Calculated properties

We ran HSE06 on r²SCAN geometries on an H atom (neighbours Ga at 1.62 Å (which has 3 O), Zn at 1.72 Å (3 O); nearest O at 2.67 and 2.68 Å) at an O vacancy holding one H (charge -1; as H on metal; the missing O was bonded to 1 In, 1 Ga and 2 Zn; nearest metals Ga at 1.9 Å, Zn at 2.0 Å, In at 2.2 Å, Zn at 2.7 Å and Ga at 3.5 Å) in low-density non-crystalline InGaZnO4 (mass density 5.53 g/cm³) (remark: such values missed their lab check, which had only other elements; a learned potential made the glass; it may ionize in a larger cell; metals trap two of the electrons, and in HSE06 such forms are almost never as stable as charge +1) and found that its nuclear quadrupole coupling constant C_Q of ²H is 0.088 MHz and its EFG asymmetry parameter η is 0.20.